Calculated properties

[r2SCAN meta-GGA] LuHfRu₂ (space group #225): crystal density = 13.27 g cm⁻³, decomposition energy ΔEd (compound minus competing phases) = 23 meV per atom, cohesive energy = 6.50 eV/atom, DOS at the Fermi level = 0.40 per eV per atom
[r2SCAN meta-GGA] In3GaP4 (space group I-42m), (102) surface: ionisation energy = 5.4 eV
[a search for surface states (r²SCAN)] BaAs2 (space group Pc) (remark: may differ on a face or cut of like energy): calculated energy depth to which empty surface states extend into the bandgap = 0.00 eV, calculated band gap narrowing due to occupied surface states = 0.05 eV, calculated portion of the bandgap spanned by surface states = 0.05 eV
[r²SCAN+rVV10] AgCu₃In₄Se₈ (space group #1): volume = 25 Å³ per atom
[HSE06 hybrid DFT] CdAlSbS (space group #24): calculated minimum direct band gap = 1.62 eV, bandgap calculated with spin–orbit coupling (SOC) = 1.36 eV, crystal density = 4.52 g cm⁻³, decomposition energy ΔEd (compound minus competing phases) = 64 meV per atom
[r2SCAN meta-GGA] ScIn2Sn (space group P4/mmm), (212) surface: vacuum work function = 3.9 eV
[r²SCAN+rVV10] Ca₃₅WN₁₂Te₁₈ (space group #1), (110) slab (remark: may be polar): γ_surf = 0.7 J m⁻²
[HSE06+D3] Al5As3S3 (space group Pmm2): volume = 22 Å³ per atom